Computed values

TcTl$_2$Br$_4$Cl$_2$ (space group C2/m) by r²SCAN+rVV10 shifted to the HSE06 gap → static refractive index n(0) 2.29, ε$_{inf}$ 5.25, optical constant n at 589 nm 2.48, birefringence Δn at long wavelengths 0.064, refractive-index anisotropy at 589 nm 0.097, direct optical absorption onset E$_{onset}$ at 1 μm⁻¹ 2.61 eV